Simulation summary

| Compound | Case | Theory | Remark | Highest harmonic vibrational frequency of H [cm^-1] | H Bader charge [e] |
|---|---|---|---|---|---|
| interstitial H in amorphous In-Mg oxide (In:Mg = 5:1) | charge -1, with H bonded to In at 1.81 Å, In at 2.11 Å, In at 2.22 Å, and 2.46 Å from the nearest O | r2SCAN meta-GGA | a learned potential made the glass; this method's wavenumbers just missed their lab check | 1505 | -0.44 |
| H-occupied O vacancy in amorphous Sn-Zn oxide with Sn:Zn = 1:1 | q = +1, H–Sn = 1.79 and 2.33 Å, nearest O at 2.81 Å from H | r2SCAN meta-GGA | a learned potential made the glass; this method's wavenumbers just missed their lab check | 1559 | -0.45 |
| interstitial H in amorphous In-La oxide (In:La = 5:1) | charge -1, with H bonded to In at 1.78 Å, In at 2.11 Å, and 2.64 Å from the nearest O | r2SCAN meta-GGA | a learned potential made the glass; this method's wavenumbers just missed their lab check | 1639 | -0.44 |
| hydrogen-occupied oxygen vacancy (one H) in a-In-Ga-Mg-O, metal atomic ratio In:Ga:Mg = 1:1:1 | -1 charge state, H–Ga and H–Mg bond lengths 1.57 and 1.83 Å, shortest H···O distance 2.38 Å | r2SCAN meta-GGA | a learned potential made the glass; this method's wavenumbers just missed their lab check | 2073 | -0.55 |
| H_O centre in a-In2O3 computed in 150-atom cells | q = +1, H bound to 3 In at 1.94/2.03/2.40 Å, closest H···O contact 2.54 Å | r2SCAN meta-GGA | a learned potential made the glass; this method's wavenumbers just missed their lab check | 1247 | -0.50 |
| hydrogen-occupied oxygen vacancy (one H) in a-In-Sn-Zn-O, metal atomic ratio In:Sn:Zn = 1:1:1 | q = +1, H–Sn = 1.91 and 1.99 Å, nearest O at 2.60 Å from H | r2SCAN meta-GGA | a learned potential made the glass; this method's wavenumbers just missed their lab check | 1407 | -0.47 |
| H at an interstitial site in amorphous In-Sc oxide (In:Sc = 5:1 at. ratio) | q = -1, H bound to 3 In at 1.86/2.02/2.43 Å, closest H···O contact 2.31 Å | r2SCAN meta-GGA | a learned potential made the glass; this method's wavenumbers just missed their lab check | 1451 | -0.48 |